Simulation summary

At the r2SCAN level, ZnErCsO3 (space group No. 63) shows a modulus of elasticity in shear of 28 GPa and a Young's modulus of 73 GPa.

According to r2SCAN, the (101) face of Ta2Ge (space group No. 62) has an E_vac − EF of 4.24 eV.

At the r2SCAN level, Ba6Al2O10 (space group No. 87) shows a bulk modulus B0 of 71 GPa.

According to r2SCAN, the (010) face of Ag2S (space group No. 63) has a specific surface energy of 0.27 J/m^2.

According to HSE06, MnMg4O5 (space group No. 71) has a site magnetic moment (max.) of 4.17 Bohr magnetons, a net magnetization of 0.00 T and an energy by which FM order is favored over the best competing order of -57 meV per magnetic atom.

According to derived from a search for surface states (r2SCAN), Zn2VN3 (space group Cmc21) has a fraction of the bulk semilocal band gap retained at the surface of 97 %.

At the r2SCAN level, a neutral N vacancy in Mg4TiN4 (space group Cmcm) (N-rich) shows a formation energy E_f of 4.12 eV.

At the r2SCAN level, Ga2Mn5Ge (space group No. 139) shows a site magnetic moment (max.) of 3.86 Bohr magnetons, a net magnetization of 0.00 T, a magnitude of the spin polarization at the Fermi level of 0.00 % and an energy by which FM order is favored over the best competing order of -76 meV per magnetic atom.

According to r2SCAN, CdCu2GeTe2Se2 (space group No. 5) has a ρ_calc of 5.84 g/cm3, a formation energy with respect to competing phases of 21 meV per atom and a cohesive energy of the solid of 3.10 eV atom⁻¹.

According to r2SCAN, the (21-30) surface of NiAs-type PtBi (space group P63/mmc) has a specific surface energy of 0.71 J/m^2.

At the GW (G0W0 from r2SCAN) level, Zn4Ta2O9 (space group P-3c1) (start: r²SCAN) shows a calculated energy band gap of 5.23 eV.

According to r2SCAN, the (10-10) surface of HfMo2 (space group P63/mmc) (remark: on the Hf2Mo3 side of (10−10), next to Hf and Mo) has an adsorption energy ΔE_ads of H2O dissociated into neighboring fragments, calculated with r2SCAN of -3.50 eV.